atomic H adsorbed on AlN(10-10), with one NH2 on each top Al and one H on each top N, coverage 1.08 per nm² | r2SCAN+rVV10 (remark: a self-trapped state could be lower) | closest bonding distance of adsorbate H to surface N: 1.03 angstrom
atomic H adsorbed on TiN(111), with a full layer of NH in the places of the next N, coverage 1.08 per nm² | rev-vdW-DF2 (remark: an idealized termination) | closest bonding distance of adsorbate H to surface N: 1.03 angstrom